Simulation summary

We ran r2SCAN+rVV10 on the reaction O-MoOCl3* + H2S → O-MoOCl2(SH)* + HCl (co-reactant's ligand exchange; following O-H* + MoOCl4 → O-MoOCl3* + HCl; the grafted Mo is bonded to one O of the surface) on α-cristobalite SiO2(101) with 4.9 single silanols per nm² (1.63 nm² cell) and found that its H-Cl distance at the transition state (a bond that the reaction forms) is 1.59 Å, its Mo-S distance at the transition state (a bond that the reaction forms) is 2.55 Å, its S-H distance at the transition state (a bond that the reaction breaks) is 1.61 Å, its Mo-Cl distance at the transition state (a bond that the reaction breaks) is 3.13 Å and its lower bound on the transition state's imaginary frequency is 158 cm-1.